Calculated properties

crystal, case, functional, remark, log10[k(250 °C)/s⁻¹] for the adsorbed precursor state reacting
a-SiO2 with a surface OH coverage of 4.1 per nm², "reaction O-H* + HfI4 → O-HfI3* + HI at a full inhibitor layer of butylphosphonic acid (bound by BuPO3H2 + OH* → PC4H10O3* + H2O; 3.4 per nm²), 1.45 nm² supercell, gas pressure 10 Pa", transition-state theory on ωB97M-V//r2SCAN+rVV10, not checked against measurements; an unconfirmed saddle; one patch of a glass that a learned potential made; the slab has a lower form; with estimated vibrations, -13.3
"amorphous Si3N4 with F and NH surface densities of 4.3 and 4.3 nm⁻², respectively", "reaction HfCl4 → HfCl3* + Cl* (opening one of the surface's Si-N bonds), 1.16 nm² supercell, gas pressure 10 Pa", transition-state theory on optB88-vdW//r2SCAN+rVV10, r2SCAN+rVV10 missed its lab check on sticking probabilities; its edge-sharing tetrahedra may be unusually reactive; one patch of a glass that a learned potential made; the saddle covers only part of the step; the slab has a lower form; with estimated vibrations, 0.9